DFT results

Q: What does r2SCAN+rVV10 give for the band of the O-H stretch of weakly hydrogen-bonded OH bonded to Si (2 modes per cell) at the reacting site before the step Mo(CO)6 → Mo(CO)5* + CO on Q³ α-cristobalite SiO2(101) surface (4.9 SiOH nm⁻²) (1.6 nm² supercell) (remark: not checked against measurements)?
A: The infrared band strength per cell for out-of-plane polarisation is 34 km/mol.

Q: What does r2SCAN give for an In atom (bonded to 5 O at 2.04 to 2.26 Å) in amorphous indium-zinc oxide (1:2 In:Zn) (defect-free quenched configuration #1) (remark: such values missed their lab check, which had only other elements; a learned potential made the glass)?
A: The C_Q (e²qQ/h) of ¹¹⁵In is -237 MHz and the electric-field-gradient (EFG) asymmetry η is 0.70.

Q: What does LAK on r2SCAN geometries give for an O atom (bonded to 1 In and 3 Zn; 3.64 Å from the defect) at an O vacancy holding one H (charge -1; as H on metal; the missing O was bonded to 2 In, 1 Ga and 1 Zn; nearest metals Zn at 2.1 Å, Ga at 2.2 Å, In at 2.6 Å, Ga at 3.2 Å and In at 3.2 Å) in amorphous InGaZnO4 of low density (4.75 g/cm³) (remark: such values missed their lab check; a learned potential made the glass; it may ionize in a larger cell; metals trap two of the electrons, and in HSE06 such forms are almost never as stable as charge +1; includes a lasting rearrangement of the glass)?
A: The nuclear quadrupole coupling constant C_Q of ¹⁷O is -1.39 MHz.

Task: estimate the ωB97M-V//PBE0-D3(BJ) result for the gas-phase reaction Sc(iPr-fmd)3 → Sc(iPr-fmd)2 + iPr-fmd (iPr-fmd: N,N'-diisopropylformamidinato) (remark: not checked against measurements).
Answer: ΔH_diss(298 K) of the bond 480.9 kJ mol⁻¹, free energy change ΔG for the reaction at 298 K, 1 bar 403 kJ mol⁻¹, free energy change ΔG for the reaction at 500 K, 1 bar 349 kJ mol⁻¹ and free energy change ΔG for the reaction at 700 K, 1 bar 296 kJ mol⁻¹

Q: What does PBE0-D3(BJ) give for the gas-phase reaction InH2F → InH + HF (remark: not checked against measurements)?
A: The enthalpy of activation, ΔH‡, at T = 298 K for one step is 167.5 kJ mol⁻¹ and the Δ‡S (one step, 298 K, 1 bar) is 5 J/(mol K).

Q: What does r2SCAN give for Ru segregant at the Ti-terminated Mo(110)/TiN(111) coincidence interface (area per solute 0.98 nm², supercell with 14:13 surface cells, rotation angle 0.8°, in-plane strains in TiN of 0.2% and -2.7%) (remark: this method missed its lab check; an idealized interface, with no sites tried inside the TiN)?
A: The Rice-Wang change in work of separation per solute atom, solute on the TiN fracture surface (negative if embrittling) is 0.27 eV and the ΔW_sep (solute on the TiN fracture surface) is 0.04 J/m2.

Task: estimate the ωB97M-V/SMD//B3LYP-D4 result for Si–Si bond oxidation in SiH(SiH3)F-SiH3 (Si cluster model) by aqueous HO2⁻ (microsolvated by 3 additional H2O, c(etchant) = 1 mol/L, oxidation in multiple steps) (remark: this method missed its lab check; no saddle was found, so a constrained structure stands in for it).
Answer: G_rel of the 1st TS (forming Si–O bond, 25 °C, zero at separated reactants) 19.6 kJ mol⁻¹

Q: What does PBEsol (partly with r2SCAN force constants) + T-matrix give for substitutional Sn on the Si site (Sn_Si) in 4H-carborundum (4H polytype, Si(h) site, q = 0) (remark: not checked against measurements; from a small supercell, whose images affect the defect strongly)?
A: The phonon-scattering resonance frequency f_res is 4.5 THz.

Task: estimate the HSE06 on r2SCAN+rVV10 geometries result for tetragonal (P42/nmc) ZrO2 with Y on 12.5% of the cation sites and compensating vacancies on 3.12% of the O sites, with the dopants filling adjacent cation planes in turn, normal to the polar phase's a axis (stress-free, Zr28Y4O62 cell) (remark: the same calculation in r2SCAN+rVV10 missed its lab check; the polar phase is strongly distorted).
Answer: total energy difference with respect to the polar Pca2_1 polymorph -34.5 meV per formula unit

Q: What does ωB97M-V//ωB97X-D3(BJ) give for gaseous YH2(OH) (name: dihydrido(hydroxo)yttrium)?
A: The Y 5s character of the excess-electron orbital in the relaxed anion is 32 %, the Y 4d character of the excess-electron orbital in the relaxed anion is 22 %, the H 1s character of the excess-electron orbital in the relaxed anion is 6 %, the excess-electron orbital weight outside the occupied free-atom shells (relaxed anion) is 40 % and the rms radius of the added electron's orbital at the anion equilibrium geometry is 2.7 Å.

Q: What does rev-vdW-DF2 + harmonic transition-state theory give for inward diffusion of O at the Ru(10-10) surface (1.4 O atoms/nm², from its most stable site on the surface to that up to 2.15 Å deep)?
A: The decimal logarithm of the rate constant k in reciprocal seconds at 200 °C is -27.8, the decimal logarithm of the rate constant k in reciprocal seconds at 300 °C is -20.7 and the decimal logarithm of the rate constant k in reciprocal seconds at 400 °C is -15.8.

Task: estimate the transition-state theory with Eckart tunneling on PBE0-D3(BJ)//ωB97X-D3(BJ) result for the bimolecular gas-phase addition step BCl3 + WOCl4 → W(BCl2O)Cl5 (remark: not checked against measurements; may be far slower at low pressure).
Answer: log₁₀ of the rate coefficient in cm³ molecule⁻¹ s⁻¹ at 100 °C in the high-pressure limit -21.9, log₁₀ of the rate coefficient in cm³ molecule⁻¹ s⁻¹ at 200 °C in the high-pressure limit -20.4, log₁₀ of the rate coefficient in cm³ molecule⁻¹ s⁻¹ at 300 °C in the high-pressure limit -19.4 and log₁₀ of the rate coefficient in cm³ molecule⁻¹ s⁻¹ at 400 °C in the high-pressure limit -18.7

Task: estimate the r2SCAN+rVV10 + harmonic transition-state theory on rescaled rev-vdW-DF2 geometries and vibrations result for migration of the H atom deeper into IrSi at its Si-terminated (011) surface (axes b < a < c, 1.3 H atoms/nm², from its most stable site on the surface to that up to 2.15 Å deep, no tunneling) (remark: not checked against measurements).
Answer: decimal logarithm of the rate constant k in reciprocal seconds at 200 °C -2.9, decimal logarithm of the rate constant k in reciprocal seconds at 300 °C -0.2 and decimal logarithm of the rate constant k in reciprocal seconds at 400 °C 1.7

Q: What does LDA on r2SCAN+rVV10 geometries give for a free-standing (101) film of 8 cation layers cut from polar orthorhombic (Pca21) Hf0.5Zr0.5O2 (polar axis c, Hf and Zr in alternate planes, with 3 × (O replaced by 2 F) on each face per 37 Å² cell) (remark: not checked against measurements)?
A: The polymorph energy of the bulk from which the slab was cut, measured from the monoclinic (P21/c) bulk is 43.3 meV per cation and the E_vac(P+ face) − E_vac(P− face) is -0.88 eV.

Task: estimate the rev-vdW-DF2//r2SCAN+rVV10 result for a neutral Zn atom on Ga's site in clean GaAs (110) (surface cell area 1.35 nm²) (remark: r2SCAN+rVV10 missed its lab check).
Answer: segregation energy from the sixth atomic layer to the top atomic layer, negative if favourable 0.06 eV, ΔE_seg(L6→L2), negative for favourable segregation 0.03 eV, segregation energy from the sixth atomic layer to the third atomic layer, negative if favourable 0.02 eV and fourth-layer segregation energy, referenced to the sixth layer, negative if favourable 0.00 eV

Q: What does ωB97X-D3(BJ) give for the gas-phase reaction MoOCl4 + Si(OH)(CH3)(OSiH3)2 → Mo(OSi(CH3)(OSiH3)2)(OH)Cl4 (second reactant: a molecular model of a silanol beside a methyl; surface modeled: a low-k organosilicate)?
A: The Hirshfeld partial charge on the Mo atom of the first reactant is 0.82 e, the second reactant's reacting H–O bond length is 0.96 Å and the Mayer bond order of the second reactant's reacting hydrogen–oxygen bond is 0.93.

Q: What does r2SCAN ΔSCF on r2SCAN+rVV10 geometries give for an N atom (in C2H6N; bonded to 2 C, and to Ti of the surface) of the adsorbed product of the step Hf(NMe2)4 → Hf(NMe2)3* + NMe2* on bare, unpassivated (100) TiN (0.86 nm⁻² coverage) (remark: not checked against measurements; the program warned about the relaxation's electronic state; the product may have lower forms)?
A: The N 1s core-level shift in the initial-state approximation, referenced to N bonded to 2 C and Hf in gaseous tetrakis(dimethylamido)hafnium and vacuum-aligned by adding the adsorbate-free surface's work function is -0.16 eV.

Q: What does RPBE-D3//r2SCAN+rVV10 give for hydroxylated wurtzite ZnO(0001) (5.6 bridging OH per nm²) with adsorbed ZnCl2 (molecular adsorption, coverage 0.92 nm⁻²) (remark: not checked against measurements; the slab has an unscreened polarization field; a bond of the surface opens)?
A: The E_slab+ads − E_slab − E_ads,free is -2.49 eV.

Task: estimate the r2SCAN+rVV10 result for Hf0.5Zr0.5O2 in the polar orthorhombic Pca2_1 phase (film orientation (111), biaxial strain +1%, one Hf16Zr16O64 SQS, switching path: uniform, via tetragonal).
Answer: volume per cation at the transition state 33.76 Å^3 and calculated bandgap (at the transition state) 4.8 eV

Task: estimate the LDA result for HfO2 in the tetragonal P42/nmc structure with Nd replacing 18.8% of the cations, charge-balanced by vacancies on 4.69% of the O sites (zero pressure, one Hf26Nd6O61 SQS) (remark: the same calculation in r2SCAN+rVV10 missed its lab check; the tetragonal cell is distorted, and is tetragonal only on average; nearer to cubic than to tetragonal).
Answer: direction-averaged clamped-strain static permittivity 28.2, lowest principal static κ at fixed strain 24.2, intermediate principal clamped static permittivity ε^S 28.1 and largest principal static dielectric constant at fixed strain 32.3

Q: What does B2GP-PLYP-D3(BJ)//ωB97X-D3(BJ) give for the EI fragmentation CoS + e⁻ → S⁺ + Co + 2e⁻ in the gas phase (remark: not checked against measurements; the double hybrid and the other functionals disagree)?
A: The minimum energy thermochemically required for the reaction at 0 K is 13.35 eV.

Q: What does PBEsol give for a cluster of 3 Al atoms on a single layer of 1T-PtSe2 (unreacted with the surface) (remark: the same calculation in r2SCAN+rVV10 missed its lab check; rests on an intact structure that is metastable against reacting with the surface; the flat form isn't level)?
A: The energy of the heaped or upright form less the flat-lying form is 0.02 eV.

Q: What does rev-vdW-DF2 give for the reaction Al(EtCp)Cl2* → Al(EtCp)Cl* + Cl* on Al/Ni-terminated NiAl(110)?
A: The d(Al–Cl) at the transition state for the bond being cleaved is 3.31 Å, the abs(ν_imag) at the TS, rigid slab is 28 1/cm, the transition-state net Bader charge of the adsorbate is -0.43 e and the ZPE correction to the forward barrier is -0.01 eV.

Q: What does HSE06 on r2SCAN geometries give for a Zn atom (bonded to 4 O; 3.91 Å from the defect) at an O vacancy (charge +2; the missing O was bonded to 1 Ga and 2 Zn; nearest metals Zn at 2.5 Å, Zn at 2.5 Å, Ga at 2.9 Å, Ga at 3.1 Å and Ga at 3.4 Å) in amorphous gallium-zinc oxide (1:2 Ga:Zn) (remark: such values missed their lab check; a learned potential made the glass; includes a lasting rearrangement of the glass)?
A: The ⁶⁷Zn quadrupole coupling constant (C_Q) is 30.6 MHz.